Calculated properties

Task: estimate the r2SCAN meta-GGA result for an O atom (bonded to 3 Ga and 1 Zn; to 2 Ga and 1 Zn without the defect; 2.50 Å from the defect) at an O vacancy holding two H (charge 0; as two H on metals; the missing O was bonded to 2 In and 2 Ga; nearest metals Ga at 1.8 Å, In at 2.1 Å, Ga at 2.4 Å, In at 2.5 Å and In at 3.6 Å) in melt-quenched amorphous InGaZnO4 (quench rate 270 K/ps) (remark: not checked against measurements; a learned potential made the glass; with the core hole its sign may differ).
Answer: O 1s binding energy shift in the initial-state approximation, relative to the O mean in the pristine film 0.47 eV and ΔE_B(O 1s, initial state) with respect to the same site in the defect-free cell -0.09 eV